DFT results

Compound	Space group	Theory	Result
Th3P4-type zirconium(IV) nitride	-	a thermal average over PBEsol's bands (fitted to HSE06's, with spin-orbit coupling)	electrons' conductivity mass on HSE06's bands 0.415 mₑ
LiInSi	F-43m	r2SCAN+rVV10	volume 20.0 Å³ per atom
barium digermanate (BaGe₂O₅)	Cmce	DFT-HSE06	computed band gap 3.91 eV
DyFe₃Te₄	C2/m	DFT-r2SCAN	volume 25.0 Å³ per atom
ThAsH	P-6m2	DFT-r2SCAN	shear modulus 69 GPa; Young's modulus 170 GPa
Zr₈C₃N₄	C2/m	DFT-r2SCAN	formation energy -1.49 eV per atom
BaCu₂O₄	Cmmm	DFT-HSE06	computed least direct gap 3.01 eV; computed band gap with spin-orbit coupling 2.65 eV
MgGaSiN₃	Cc	DFT-r2SCAN	hydrostatic piezoelectric coefficient 1.0 pC/N; largest piezoelectric shear coefficient 7.6 pC/N; largest coupling of a shear thickness vibration 7.4 %